DFT results

formula  space group  system  theory  remark  result
intermetallic LaRhGa  #194  neutral vacant lanthanum site, 24-atom cell  GGA-PBEsol  doubtful: the average over energy may be far from the value at the Fermi level itself, and can even change the other way  density of states N(E) averaged over approximately EF ± 0.4 eV 0.677 states/eV per atom
cubic palladium diselenide  -  substitutional manganese on the palladium site, 1 in 8  MS2  -  density of states N(E) averaged over approximately EF ± 0.4 eV 0.579 states/eV per atom
Ta4N5 (tantalum nitride)  #87  -  GGA-PBEsol  -  density of states N(E) averaged over approximately EF ± 0.4 eV 0.192 states/eV per atom
intermetallic ScNbPd6  #123  -  GGA-PBEsol  -  density of states N(E) averaged over approximately EF ± 0.4 eV 0.456 states/eV per atom
ScZr4Ni5Sn5  R3m  neutral Zr vacancy (site 4 of 4), 45-atom cell  SOGGA11  -  density of states N(E) averaged over approximately EF ± 0.4 eV 0.616 states/eV per atom
Al4Hf2NbC6 (aluminum hafnium niobium carbide)  #166  -  BEEF-vdW  -  density of states N(E) averaged over approximately EF ± 0.4 eV 0.188 states/eV per atom
intermetallic Pd2NiZn  #123  neutral zinc on the palladium site, 32-atom cell  HSEsol  -  density of states N(E) averaged over approximately EF ± 0.4 eV 0.443 states/eV per atom
L12 TiPt3  #221  substitutional cobalt on the titanium site, 1 in 8  LDA (VWN)  doubtful  density of states N(E) averaged over approximately EF ± 0.4 eV 0.641 states/eV per atom
intermetallic SrCa2Ga2  #139  substitutional barium on the strontium site, 1 in 5  r2SCAN+SOC  -  density of states N(E) averaged over approximately EF ± 0.4 eV 0.778 states/eV per atom
Ge3 Si3 V2 W1  #5  -  HSE  -  density of states N(E) averaged over approximately EF ± 0.4 eV 0.287 states/eV per atom; mixing energy relative to V2WSi6 and V2WGe6 in the C222 structure 31.55 meV/atom
AlB2-type scandium diboride  -  substitutional carbon on the boron site, 1 in 16  HSE  -  density of states N(E) averaged over approximately EF ± 0.4 eV 0.225 states/eV per atom
Zr2SnTiTe8  C2/m  -  r2SCAN+D3(BJ)  -  density of states N(E) averaged over approximately EF ± 0.4 eV 0.364 states/eV per atom; mixing energy relative to Zr3TiTe8 and Sn3TiTe8 in the R-3m structure 23.12 meV/atom